DFT results

PBEsol on r2SCAN+rVV10 geometries run on freestanding (100)-oriented Hf0.5Zr0.5O2 thin film 6 cation layers thick, cut from the ferroelectric orthorhombic Pca2_1 phase, polar axis c, Hf and Zr in alternate planes, 1×2 cell, bare, doped with 1 Ta for Hf and 1 N for O per 51 Å² cell, dopants in the outermost cation layer at the face with the lower vacuum level before doping (remark: the same calculation in r2SCAN+rVV10 missed its lab check; the doped film is only metastable; the doped film is only metastable with the dopants in the middle) finished: Ta segregation energy relative to the central layer of the film, negative for favorable segregation = -0.649 eV per Ta